First-principles data

Compound  Space group  System  Functional  Remark  Result
YP (yttrium(III) phosphide)  Fm3̄m, no. 225  -  r2SCAN  without LO-TO splitting  highest-frequency Γ mode without LO–TO splitting 237 1/cm
InBNSb  R3m, no. 160  -  vdW-DF-cx  -  computed energy gap 0.0 eV
beta1-Cu₃Al  Fm3̄m, no. 225  +0.8% biaxial strain in the (001) plane  EAM (force field)  -  E(ε) − E(0) 1.532 meV atom⁻¹; direction-averaged in-plane stress σip (positive for tension) 2.720 GPa
Al₂AsSb  P4̄m2, no. 115  -  PET-OMat-S (machine-learned potential)  -  GH 32.75 GPa; VRH-averaged elastic modulus E 82.56 GPa; C11 107.7 GPa; C12 22.57 GPa; C13 42.13 GPa; C33 87.76 GPa
Heusler LuNi₂Sn  -  -  PET-OMAD-S (machine-learned potential)  without LO-TO splitting  highest-frequency Γ mode without LO–TO splitting 163 1/cm
CoCuGa₂  Fm3̄m, no. 225  -  PET-OMat-S (machine-learned potential)  -  compression modulus 134 GPa
fluorite-type niobium dihydride  Fm3̄m, no. 225  +2.4% uniaxial strain along [001]  r2SCAN  -  electrical resistivity at 300 K 14 μΩ cm
KSnAs  P6₃mc, no. 186  -  rev-vdW-DF2  without LO-TO splitting  highest-frequency Γ mode without LO–TO splitting 209 1/cm